Computed values

## LiTi2O4 in Imm2
r²SCAN results
633 nm reflectivity contrast between light polarizations: 43 points
imaginary part of the interband dielectric function averaged over 800–2500 nm: 2.7
spectrally averaged (700–1350 nm) volume-normalised absorption of a small nanosphere in water: 19.4 μm² per μm³
spectrally averaged (400–700 nm) volume-normalised absorption of a small nanosphere in water: 7.4 μm² per μm³

## Sn6ON7 in R3m
r²SCAN results
633 nm reflectivity contrast between light polarizations: 7 points
imaginary part of the interband dielectric function averaged over 800–2500 nm: 2.0
spectrally averaged (700–1350 nm) volume-normalised absorption of a small nanosphere in water: 14.0 μm² per μm³
spectrally averaged (400–700 nm) volume-normalised absorption of a small nanosphere in water: 2.9 μm² per μm³

## NdHf3S6 in Cmcm
r2SCAN+rVV10 results
633 nm reflectivity contrast between light polarizations: 21 points
imaginary part of the interband dielectric function averaged over 800–2500 nm: 4.0
spectrally averaged (700–1350 nm) volume-normalised absorption of a small nanosphere in water: 19.7 μm² per μm³
spectrally averaged (400–700 nm) volume-normalised absorption of a small nanosphere in water: 13.1 μm² per μm³

## Zr3Al3C5 (zirconium aluminum carbide) in P6_3/mmc
r2SCAN+rVV10 results
633 nm reflectivity contrast between light polarizations: 26 points